Computed values

Compound	System	Theory	Remark	Result
bare Cu(111)	ordered monolayer of the alkyne C14H26 (R-C≡CH → RCC* + ½ H2, R = dodecyl), 5.21 molecules per nm², 2 per cell	r²SCAN+rVV10 on rev-vdW-DF2 geometries	this kind of calculation missed its lab check; such changes were mostly too negative	work function change upon coating -2.02 eV
α-Al2O3 (surface orientation (0001), no adsorbates)	ordered monolayer of the carboxylic acid C7H6O2 (R-COOH → RCOO* + H*, R = phenyl, H* on a surface anion), 5.11 molecules/nm², 2 per cell	rev-vdW-DF2	this kind of calculation missed its lab check; such changes were mostly too negative	Φ_coated − Φ_uncoated (step in E_vac at zero band bending) -1.72 eV
bare (101) surface of anatase TiO2	ordered monolayer of the alcohol C12H26O (R-OH → RO* + H*, R = dodecyl, H* on a surface anion), 2.58 molecules/nm², 1 per cell	rev-vdW-DF2	this kind of calculation missed its lab check; such changes were mostly too negative; protons moved, so the layer isn't quite the equation's product	Φ_coated − Φ_uncoated (step in E_vac at zero band bending) -1.37 eV
bare m-HfO2(-111) surface	ordered monolayer of the amine C12H27N (R-NH2 → RNH2*, R = dodecyl), 4.58 molecules/nm², 2 per cell	rev-vdW-DF2	this kind of calculation missed its lab check; such changes were mostly too negative	Φ_coated − Φ_uncoated (step in E_vac at zero band bending) -2.72 eV
bare (0001)-oriented cobalt surface	ordered monolayer of the phosphonic acid C4H11O3P (R-PO(OH)2 → RPO3* + H2, R = butyl), 3.17 molecules/nm², 1 per cell	optB88-vdW on rev-vdW-DF2 geometries	this kind of calculation missed its lab check; such changes were mostly too negative; noisy by about 0.05 eV	work function change upon coating -1.26 eV
bare Mo(110)	ordered monolayer of the thiol C6H6S (R-SH → RS* + ½ H2, R = phenyl), 3.58 molecules per nm², 1 per cell	BEEF-vdW on rev-vdW-DF2 geometries	this kind of calculation missed its lab check; such changes were mostly too negative	work function change upon coating -1.01 eV
bare TiN(100) surface	ordered monolayer of the thiol C18H38S (R-SH → RS* + ½ H2, R = octadecyl), 4.48 molecules/nm², 2 per cell	BEEF-vdW on rev-vdW-DF2 geometries	this kind of calculation missed its lab check; such changes were mostly too negative	work function change upon coating 1.02 eV
bare W(110)	ordered monolayer of the thiol C6H5F9S (R-SH → RS* + ½ H2, R = 1H,1H,2H,2H-perfluorohexyl), 2.36 molecules per nm², 1 per cell	optB88-vdW on rev-vdW-DF2 geometries	this kind of calculation missed its lab check; such changes were mostly too negative; noisy by about 0.05 eV	work function change upon coating -1.03 eV
bare Cu2O(111)	ordered monolayer of the sulfonic acid C6H6O3S (R-SO3H → RSO3* + H*, R = phenyl, H* on a surface anion), 3.23 molecules per nm², 1 per cell	r²SCAN+rVV10 on rev-vdW-DF2 geometries	this kind of calculation missed its lab check; such changes were mostly too negative; a non-stoichiometric surface may be more stable; includes a rearrangement of the surface	Φ_coated − Φ_uncoated (step in E_vac at zero band bending) -1.02 eV
hydroxylated (0001) surface of α-quartz SiO2 (geminal silanols, 9.7 OH/nm²)	ordered monolayer of the silanetriol C6H7F9O3Si (O-H* + R-Si(OH)3 → O-Si(OH)2R* + H2O, R = 1H,1H,2H,2H-perfluorohexyl), 2.44 molecules/nm², 1 per cell	BEEF-vdW on rev-vdW-DF2 geometries	this kind of calculation missed its lab check; such changes were mostly too negative; the silanes aren't cross-linked	Φ_coated − Φ_uncoated (step in E_vac at zero band bending) 1.00 eV